{"formula": "bulk InAs (F-43m) in which 3.12% of the arsenic sites are occupied by silicon (impurity density 5.6×10²⁰ cm⁻³)", "case": "ordered doping with neutral centers, lattice parameters constrained to undoped r2SCAN+rVV10 values, excluding spin-orbit coupling", "xc": "TASK on r²SCAN geometries", "remark": "not checked against measurements", "Fermi level below the valence band edge (undoped host with as many holes in jellium) [eV]": 0.187}
{"formula": "low-density a-InGaZnO4 model with ρ = 4.75 g·cm⁻³", "case": "Ga atom (neighbours O at 1.83, 1.85 and 1.89 Å; nearest metal Ga at 2.90 Å; 1.66 Å from the defect) with the most spin in its sphere at an O vacancy (charge +1; the missing O was bonded to 2 Ga and 1 Zn; nearest metals Ga at 1.7 Å, Ga at 1.9 Å, Zn at 2.3 Å, Ga at 3.6 Å and In at 3.8 Å)", "xc": "LAK on r²SCAN geometries", "remark": "a learned potential made the glass; this form is never the stable one in HSE06", "net s spin on the atom (in its PAW sphere) [electrons]": 0.053, "net p spin on the atom (in its PAW sphere) [electrons]": 0.064, "net d spin on the atom (in its PAW sphere) [electrons]": 0.015}
{"formula": "initially bare Cu(110), then modified (added Cl: 8.4 per nm²)", "case": "recoil ejection of Cl from the surface, kick along the outward normal to the Cl atom, which has 2 Cl-Cu bonds to the surface and is outermost, 0.72 nm² cell at 0 K, one trajectory after a recoil of 4.011 eV", "xc": "r²SCAN molecular dynamics", "gain in potential energy (at 13.13 fs) [eV]": 0.90, "gain in potential energy (at 24.88 fs) [eV]": 1.76, "gain in potential energy (at 42.28 fs) [eV]": 2.51, "gain in potential energy (at 64.49 fs) [eV]": 3.01}
{"formula": "amorphous In-Ga-Zn-O (In:Ga:Zn = 1:1:2)", "case": "O atom (bonded to 2 In and 2 Zn; 3.00 Å from the defect) at an O vacancy (charge +2; the missing O was bonded to 2 In and 2 Zn; nearest metals Zn at 2.1 Å, In at 2.1 Å, In at 2.5 Å, Zn at 2.7 Å and Zn at 3.3 Å)", "xc": "HSE06 on r²SCAN geometries", "remark": "such values missed their lab check; a learned potential made the glass", "quadrupole coupling C_Q of ¹⁷O [MHz]": -1.84}
{"formula": "CH3C(O)CC(CH3)O* → CH3CCC(CH3)O* + O* on Al/Ni-terminated NiAl(110)", "xc": "rev-vdW-DF2", "remark": "not checked against measurements", "reaction energy (each species adsorbed separately) [eV]": -0.26}
{"formula": "substitutional oxygen on the sulfur sublattice of a suspended 2H-MoS2 monolayer at 2% compressive biaxial strain", "xc": "rev-vdW-DF2", "most stable charge with Fermi level in mid gap [e]": 0.00}
{"formula": "tetragonal MoSi2", "sg": "I4/mmm, no. 139", "case": "isolated [001] wire in vacuum, 0.44 nm in diameter,, 9 atoms per unit cell, composition Mo3Si6", "xc": "DFT (r2SCAN)", "remark": "partly reconstructed from the ideal cut; magnetic here, unlike the bulk, perhaps spuriously", "mean change in bond length on relaxing from the ideal cut [%]": -0.5, "largest distance between nuclei across the wire [Å]": 3.1}
{"formula": "wurtzite-type Al0.83Sc0.17N with yttrium substituted on 16.7% of the cation sites", "case": "zero external stress, random alloy modelled by one Al32Sc8Y8N48 SQS", "xc": "DFT (r2SCAN)", "remark": "the same calculation in r2SCAN+rVV10 missed its lab check", "electromechanical coupling kt² [%]": 15.4}